We ran r2SCAN on the (001) facet of Nb2B in I4/mcm and found that its work function is 4.89 eV. When the (111) facet of IrCo3 in Pm-3m is calculated with r2SCAN, the work function is 5.15 eV. We ran r2SCAN on the (101) surface of Au7CdAl2 in P21 and found that its work function is 4.70 eV. When the (100) facet of Sn2GaNb5 in I4/mcm is calculated with r2SCAN, the work function is 4.31 eV. We ran r2SCAN on the (211) facet of Fe4ScSi2 in Pnnm and found that its work function is 4.27 eV. When the (112) facet of Ga2NiDy in Cmcm (spin-unpolarized) is calculated with r2SCAN, the work function is 3.95 eV. We ran r2SCAN on the (112) facet of Al4NiMg in Cmcm (spin-unpolarized) and found that its work function is 4.17 eV. When the (101) facet of Hf3Ge in P4_2/n is calculated with r2SCAN, the work function is 3.73 eV. We ran r2SCAN on the (101) facet of In2Ir4SrGe4 in I-42m and found that its work function is 3.69 eV. We ran r2SCAN on the (101) surface of HfAs2 in Pnma and found that its work function is 4.13 eV. When the (101) surface of ZrNiGe in Pnma (no spin) is calculated with r2SCAN, the work function is 3.51 eV. When the (001) facet of NbSr2O4 in I4/mmm is calculated with r2SCAN, the work function is 2.25 eV.